{"compound": "NaScF3", "space_group": "No. 63", "method": "r2SCAN+rVV10", "magnetic moment [Bohr magnetons per atom]": 0.00}
{"compound": "KH2BrCl2", "space_group": "Imm2", "method": "r2SCAN+rVV10", "magnetic moment [Bohr magnetons per atom]": 0.00}
{"compound": "Mg2Mo3C", "space_group": "No. 213", "method": "PBEsol", "magnetic moment [Bohr magnetons per atom]": 0.00}
{"compound": "Pd3HgPbSe2", "space_group": "R-3m", "method": "r2SCAN", "magnetic moment [Bohr magnetons per atom]": 0.00}